Simulation summary

A (10$\bar{1}$0)-oriented surface of hexagonal SnAs (tin arsenide) (P6$_{3}$/mmc, hexagonal) (film thickness 3.4 Å) was studied in r2SCAN meta-GGA (remark: doubtful), where its vacuum work function equals 4.68 eV.